Within r2SCAN meta-GGA, Ti2BaO5 (space group C2, no. 5) is found to have a calculated direct gap E_g,dir of 3.089 eV.